Computed values

HfZnAl (space group #194) | r2SCAN meta-GGA | absorption of a small sphere in water (400 to 700 nm) 12 μm²/μm³ | absorption of a small sphere in water (700 to 1350 nm) 5.5 μm²/μm³
LaRuGe2Si (space group I4mm) | r2SCAN meta-GGA | absorption of a small sphere in water (400 to 700 nm) 14 μm²/μm³ | absorption of a small sphere in water (700 to 1350 nm) 4.3 μm²/μm³
NdRu4Sb12 (space group Im-3) | r2SCAN meta-GGA | absorption of a small sphere in water (400 to 700 nm) 7.4 μm²/μm³ | absorption of a small sphere in water (700 to 1350 nm) 2.5 μm²/μm³
TiAl5 (space group #65) | r2SCAN meta-GGA | absorption of a small sphere in water (400 to 700 nm) 9.1 μm²/μm³ | absorption of a small sphere in water (700 to 1350 nm) 3.4 μm²/μm³